Simulation summary

compound & symmetry & system & theory & remark & result \\
\hline
AuCa₂N & Cmcm, #63 & (110) facet, 3.4 Å thick film & PBEsol & - & electron affinity χ 2.07 eV \\
NiMoB₂ & P2₁/m, #11 & (110) facet, 11.6 Å thick film & LDA & - & electron work function 5.16 eV \\
CrInCs₂I₃Cl₃ & Fmm2, #42 & - & optPBE-vdW & doubtful: it includes the strain energy of another functional's geometry & formation energy -1.44 eV atom⁻¹ \\
LuLiS₂ & I4₁/amd, #141 & - & MS0 & - & formation energy -1.97 eV atom⁻¹ \\
Sc₆As₃PS₂ & C2/m, #12 & neutral native Sc interstitial, 36-atom simulation cell & rev-vdW-DF2 & - & electronic density of states near the Fermi level (within about 0.4 eV) 0.435 states/eV per atom \\
Pt₂SnTiSe₈ & P3m1, #156 & neutral Ti-on-Pt antisite (site 1 of 2), relative to the pure elements, supercell of 36 atoms & rVV10 & - & E_form -1.44 eV \\
ScY₃O₆ & R-3, #148 & Ag incorporated on the Y sublattice, 1/12 substitution & r2SCAN+SOC & doubtful: it includes the strain energy of another functional's geometry & ΔE_sub 10.77 eV \\
MoW₄O₁₂ & I4/mmm, #139 & vanadium incorporated on the W sublattice, 1/8 substitution & vdW-DF2 & doubtful: it includes the strain energy of another functional's geometry & ΔE_sub -1.23 eV \\